Simulation summary

According to r2SCAN on r2SCAN+rVV10 geometries, a surface O atom (bonded to 2 Ta, and to Al of the adsorbate; 1.9 Å below the adsorbate-free surface's top heavy atom) beside the adsorbed product of the step O-H* + AlMe2Cl → O-AlMeCl* + CH4 on a-Ta₂O₅ (4.7 OH/nm²) (coverage 0.79 per nm²) (remark: one small patch, and a learned potential made the glass; the surface is metastable, as it has a lower form; the product may have lower forms) has an O Bader charge (ground state) of -1.34 e and a Bader charge of O with the core hole (hole charge included) of -0.81 e.
At the rev-vdW-DF2//r2SCAN+rVV10 level, a reconstruction of the F-bearing fluorinated (10-10) face of hexagonal wurtzite ZnO, after HF adsorption (4.5 molecules nm⁻²) (1.34 nm² cell) (remark: a rebuilt layer, which a real surface needn't reach) shows a ΔE_vac vs. the unmodified surface (referenced to the potential deep in the slab) of -0.39 eV.
At the LAK ΔSCF on r2SCAN geometries level, a metal with a share of the trapped electrons at an O vacancy (charge 0) in amorphous phase of In-Ga-Zn-O with 3:2:1 cation stoichiometry (remark: not checked against measurements; a learned potential made the glass; some sites may ionize in a larger cell; some sites aren't minima in HSE06; some sites include a lasting rearrangement of the glass) shows an average In 3d chemical shift for indium bonded to 5 O (9 sites, relative to the mean indium binding energy in the defect-free film) of -0.39 eV.
According to r2SCAN+rVV10, an O atom (bonded to 2 Ge of the surface) of reacted O3 (split into O (on Ge) and O2 (on Ge)) on Ge(100)-(2×1), with one OH and one H on each dimer, and every OH on the same side of the row (coverage 0.78 per nm²) (remark: other products may be lower) has a shortest O–Ge bond length to the surface of 1.75 Å, a longest O–Ge bond length to the surface of 1.80 Å and a height along the surface normal, measured from the adsorbate-free slab's topmost heavy atom of -1.5 Å.
At the r2SCAN+rVV10 with HSE06 band edges level, Br on O's site in alpha-MoO3 in Pnma (on the 4c site with 1 Mo neighbours at a mean 1.67 Å, with the pure elements as reservoirs) (remark: a lower state may be missing; not converged with the cell's size; not checked against measurements) shows a defect formation enthalpy with the Fermi energy at midgap of 1.92 eV and a defect charge state q (E_F at midgap) of 1 e.
At the LAK on r2SCAN geometries level, an O atom (bonded to 2 Ga and 1 Zn; 3.08 Å from the defect) at an O vacancy with one H 3.8 Å away (charge -1; as H on metal; the missing O was bonded to 3 Ga; the metals nearest to the vacant site are Ga at 1.4 Å, In at 2.1 Å, Zn at 2.4 Å, Ga at 3.3 Å and Ga at 3.4 Å) in amorphous phase of In-Ga-Zn-O with 1:3:2 cation stoichiometry (remark: such values missed their lab check; a learned potential made the glass; metals trap two of the electrons, and in HSE06 such forms are almost never as stable as charge +1) shows an oxygen-17 quadrupolar coupling C_Q of 5.82 MHz.
At the DD-PBE0 on HSE06 geometries level, a Nb–Sc defect pair (Nb_Zr–Sc_Zr) in m-zirconium(IV) oxide (charge +1, spin 1/2, about C1 symmetry, nucleus: Nb with 7 O at 1.87 to 2.32 Å, part of the defect, 4.27 Å from the atom with the most spin) (remark: a lower, rearranged state exists) shows a spin density integrated over the atom's Voronoi cell of -0.001 electrons.
According to detailed balance with unit sticking on optB88-vdW//rev-vdW-DF2, CH₄/Ni₂Al₃(10-11) (Al-terminated) (remark: the same calculation in rev-vdW-DF2 missed its lab check on binding energies) has a log10(k_des/s⁻¹) at 200 °C of 10.8, a log10(k_des/s⁻¹) at 300 °C of 10.9 and a log10(k_des/s⁻¹) at 400 °C of 11.0.
At the PBE0-D3(BJ) on r2SCAN+rVV10 geometries level, the reaction Ta-N + CH3OH → Ta-OCH3 + H-N of one molecule with one Ta-N bond in glassy Ta₃N₅ (at one 1.98 Å bond picked for a low transition state, with the attacked Ta bonded to 5 N, and the leaving N to 3 Ta at angles of 95° and 159° to the bond) (remark: barely checked against measurements; a learned potential made the glass; other bonds change too; probably about 0.2 eV too low, to judge by coupled cluster on molecules; the search is unsure in glasses with a metal; the attacked bond doesn't fully break) shows a relative TS energy ΔE_TS (w.r.t. the gas-phase reactant and guest-free glass) of 0.86 eV.
According to transition-state theory on r2SCAN+rVV10 with PBEsol's prefactor, an adsorbed Sb monomer at a type-B step (triangular microfacet) on Pd(111) (remark: this method missed its lab check on barriers; the slab's magnetism may be an artefact) has a terrace hopping rate per path at 25 °C of 1.3e+10 s⁻¹ and a terrace hopping rate per path at 100 °C of 3.6e+10 s⁻¹.
According to binary-encounter-Bethe (BEB) theory on G0W0 levels//ωB97X-D3(BJ), gaseous Co(NMe2)2 (name: bis(dimethylamido)cobalt) (remark: not checked against measurements) has a total electron impact ionisation cross-section at 8 eV of 0.122 Å², a total electron impact ionisation cross-section at 10 eV of 0.817 Å², a total electron impact ionisation cross-section at 12 eV of 1.77 Å², a total electron impact ionisation cross-section at 15 eV of 3.83 Å², a total electron impact ionisation cross-section at 20 eV of 8.42 Å² and a total electron impact ionisation cross-section at 30 eV of 15.0 Å².
At the GGA-PBEsol level, Rh randomly substituted for Ti in TiSi₂ (titanium disilicide) in Fddd, No. 70 (11.9 per 100 lattice sites, or 36% of the Ti sites) shows a shortest Rh–Rh distance of 3.04 Å, a shortest Rh–Ti distance of 2.96 Å, a shortest Rh–Si distance of 2.37 Å, a shortest Ti–Ti distance of 3.08 Å, a shortest Ti–Si distance of 2.48 Å and a shortest Si–Si distance of 2.41 Å.
According to r2SCAN+rVV10, the reaction Te(C2H5)2(g) → TeC2H5* + C2H5* (dissociative adsorption; TeC2H5 goes to the As atom and C2H5 to the Al atom) at two bonded surface atoms (bare Al and bare As) on clean AlAs(110) (1.36 nm² cell) has a Te–As interatomic distance for the new bond in the product structure of 2.63 Å and a C–Al interatomic distance for the new bond in the product structure of 1.97 Å.
According to HSE06 (relaxed in HSE06), fluorine incorporated in place of oxygen in an amorphous In-Ga-O network (In-to-Ga ratio of 1 to 2) (mean over sites) (remark: a learned potential made the glass; not checked against measurements; a lower hop is often missed; one hop doesn't show how mobile it is; the sites that gave a value needn't be typical) has a minimum single-hop activation energy for F migration, q = +1 of 1.72 eV.
At the rev-vdW-DF2 level, Al(CH3)Cl adsorbed on Rh(100) (remark: some starts fell apart, so it may be short-lived) shows a minimum bond length from adsorbed-species aluminum to surface rhodium of 2.47 Å, a minimum bond length from adsorbed-species chlorine to surface rhodium of 2.49 Å, an adsorbate Al–C bond length of 1.96 Å, an adsorbate C–H bond length of 1.10 Å and an adsorbate Al–Cl bond length of 2.38 Å.
According to GGA-PBEsol, Mo randomly substituted for Cu in Cu (copper) in Fm-3m, No. 225 (2.9 per 100 lattice sites, begun with parallel moments) (remark: relaxed without spin) has a shortest Mo–Mo distance of 2.27 Å, a shortest Mo–Cu distance of 2.50 Å and a shortest Cu–Cu distance of 2.42 Å.
At the GGA-PBEsol level, the band of the bend of OH bonded to Hf and Si (the lower in wavenumber of 2 such; one mode per cell) at the reacting site after the step (O)2HfCl2* + H2O → (O)2HfCl(OH)* + HCl (earlier: HfCl4 binds at O-H and loses Cl as HCl, then the grafted group loses Cl as HCl to another O-H) on amorphous SiO₂ with a surface OH density of 4.1 nm⁻² (1.5 nm² cell) (remark: not checked against measurements; one small patch, and a learned potential made the glass; the product may have lower forms; less sure, as it couples to atoms that were held; rough, from few k-points) shows an in-plane IR intensity per cell (x + y) of 42 km/mol.
According to RPBE on r2SCAN geometries, one impact of a neutral 50 eV Ar atom on adsorbate-free Si₀.₅Ge₀.₅(100) with p(2×2) dimer buckling (incident along the normal, on a line that passes 0.80 Å from Ge at the top and 1.81 Å from Ge 1.5 Å below the top, slab at 0 K) (remark: not checked against measurements; not converged with the k-mesh; one trajectory, not a mean) has a ΔE from the pre-impact slab and free projectile to the relaxed slab and everything that left it, at rest of 10.90 eV.
At the r2SCAN+rVV10 level, (Be, Ti)-codoped w-GaN with Be on 16.7% and Ti on 16.7% of cation sites (stress-free, one quasi-random Ga32Be8Ti8N48 cell) shows an average bond length of Be of 1.803 Å.
At the HSE level, an Al–Ti defect pair (Al_Si–Ti_Si) in β-trisilicon tetranitride in P6₃/m, No. 176 (charge 0, spin 1/2, about C1 symmetry, nucleus: N with 3 Si at 1.74 to 1.76 Å, 2.8 Å from the atom with the most spin) shows a ¹⁴N principal hyperfine coupling constant (smallest in magnitude) of 1.24 MHz, a principal component of A(¹⁴N) with the second-largest magnitude of 1.25 MHz, a principal ¹⁴N hyperfine coupling constant of largest magnitude of 21.6 MHz and a core spin-polarisation contribution to the ¹⁴N Fermi contact term of -6.63 MHz.
At the DD-RSH-CAM level, Ca replacing Bi (Ca_Bi) in ferroelectric strontium bismuth tantalum oxide (remark: set by a bond between the host's own atoms, which hardly bind the guest; this method missed its lab check) shows a (1+/1−) thermodynamic transition level above the valence band edge of 1.43 eV and a (1+/1−) thermodynamic transition level below the conduction band edge of 3.00 eV.
At the r²SCAN level, an O atom (bonded to 2 Ga and 1 Zn; 1.89 Å from the defect) at interstitial H (charge +1; as a hydroxyl; nearest metals Zn at 2.3 Å, Zn at 2.4 Å, Ga at 2.5 Å, Zn at 2.5 Å and Zn at 2.5 Å) in amorphous gallium-zinc oxide (1:2 Ga:Zn) (remark: such values missed their lab check; a learned potential made the glass) shows an oxygen-17 quadrupolar coupling C_Q of 5.42 MHz and an asymmetry parameter η of the electric field gradient tensor of 0.30.
According to r2SCAN+rVV10, the etch step *InF3 + *O + HF(g) + HF(g) → *InF3-F + *O-H + HF(g) (HF splitting its H-F bond over InF3 and O, with a second HF as the proton's relay) on In₂O₃(111) (bixbyite), fluorinated with 10.1 F atoms per nm² (at a site with one In that starts bonded to O at 2.09, O at 2.17, O at 2.29, F at 2.11, F at 2.16 and F at 2.24 Å, 1.78 nm² cell) (remark: not checked against measurements; the surface has many forms, and lower ones may exist) has a co-adsorption energy of the two reactant molecules (negative if bound) of -1.61 eV.
At the TASK level, a Ge dangling bond (backed by three O) near the interface of GeO2 on Ge(110) (2.0 Å into the amorphous GeO2 from interface 2) (remark: one site in one model; the same calculation in HSE06 missed its lab check) shows a 0/-1 CTL with respect to the VBM of Ge of 0.55 eV.
According to DD-r2SCAN, a Ga–N defect pair (Ga_Mg–N_O) in MgO (magnesium monoxide) in Fm-3m, No. 225 (in its lowest form at each charge) (remark: not checked against measurements) has an Ω_rel at q = 0 of 1.7 Å^3, a (dE_f/dε_∥)_min over orientations, (001) biaxial strain, tension positive, q = 0 of -48 meV/%, a maximum dE_f/dε over defect orientations for biaxial tensile strain in the (001) plane, charge state 0 of -17 meV/%, a lowest slope of formation energy vs. tensile strain among defect orientations, uniaxial stress along [110], charge 0 of -22 meV/% and a strain sensitivity of the defect formation energy under [110] uniaxial tensile stress, signed maximum over orientations (q = 0) of -8 meV/%.
At the harmonic transition-state theory on RPBE//rev-vdW-DF2 level, surface decomposition of CH₃NH₂* to CH₂NH₂* + H* on the Al termination of NiAl(100) shows a log10 of the forward rate constant in s⁻¹ at 200 °C of -0.8, a log10 of the forward rate constant in s⁻¹ at 300 °C of 1.4, a log10 of the forward rate constant in s⁻¹ at 400 °C of 3.0, a log10 of the reverse rate constant in s⁻¹ at 300 °C, per site at unit coverages of -2.8 and a log10 of the reactive uptake coefficient per gas-surface collision at T = 300 °C of -7.8.
According to rev-vdW-DF2, CH₃CH₂NH₂* on Co/Si-terminated CoSi₂(110) has a ΔE_ZPE upon adsorption of 0.08 eV, a Bader charge on the adsorbate (net) of 0.10 e, a work function change upon adsorption at one adsorbate per 1.21 nm² of -0.86 eV and a highest harmonic vibrational frequency of the adsorbate of 3393 cm-1.
According to r²SCAN, the (001) surface of NbAs in I41md (NbAs-type structure, 17.6 Å slab, relaxed in the 1×1 cell, cut between atomic planes 1.97 Å apart, with Nb outermost on one side and As on the other) (remark: r2SCAN probably overstates the clean faces' magnetism; the clean faces are a reconstruction, which may need heat to form) has an E_vac − E_F (on the side cut with Nb outermost) of 4.4 eV and an E_vac − E_F (on the side cut with As outermost) of 5.3 eV.
At the DD-PBE0 level, the fluorine-on-oxygen substitutional defect in amorphous indium-gallium-zinc oxide (In:Ga:Zn molar ratio of 2:3:1) (at an O site originally bonded to Ga at 1.91 Å, Zn at 1.95 Å, Zn at 1.98 Å, In at 2.20 Å) (remark: a learned potential made the glass; not checked against measurements; one site in one model; a lower form of another sort isn't counted) shows an incorporation energy of ½F₂ into the O vacancy (initial charge 0, final charge +1, Fermi energy at the CBM, negative if exothermic) of -3.56 eV and an incorporation energy of ½F₂ into the O vacancy (initial charge +2, final charge +1, Fermi energy at the CBM, negative if exothermic) of -5.46 eV.
At the ωB97X-D3(BJ) level, gaseous AsH(NEt2)2 (name: bis(diethylamino)arsine) shows an energy of zero-point vibrations of 7.885 eV.
At the RPBE on r2SCAN geometries level, nickel impurity atoms dissolved in HfB₂ (hafnium diboride) in P6/mmm, No. 191 (rich limits set by the pure elements or spontaneous vacancies, ignoring other compounds) (remark: the same calculation in r2SCAN missed its lab check; may not be converged with the cell's size; this route is in doubt) shows an activation energy for Hf-vacancy-mediated diffusion at equilibrium under Hf-rich conditions, referenced to the most stable site of 12.41 eV and an activation energy for Hf-vacancy-mediated diffusion at equilibrium under B-rich conditions, referenced to the most stable site of 5.78 eV.
According to r²SCAN, an Mo atom inserted into amorphous Y₂O₃ (charge +3, mean over cells) (remark: a learned potential made the glass) has a QTAIM charge of Mo at the transition state of migration of 1.61 e, a M_tot at the migration TS of 3 μ_B, a NN distance of Mo (migration transition state, TS) of 1.92 Å and a strain energy of the glass at the transition state of migration of 4.60 eV.